Computed values

Task: estimate the WC result for TiPd<sub>2</sub> in I4/mmm (at 10 gigapascals).
Answer: calculated band gap 0.0 eV